CoNi2InSb (cobalt nickel indium antimonide) (#187), (11-20) slab, 6.2 Å thick film; SCAN+rVV10; WF 4.6 eV
Ca4Pd2Au intermetallic (#166), Au_Pd^0, 28-atom cell, chemical potentials of the pure elements; r²SCAN+SOC (remark: doubtful: it includes the strain energy of another functional's geometry); ΔE_f -0.4 eV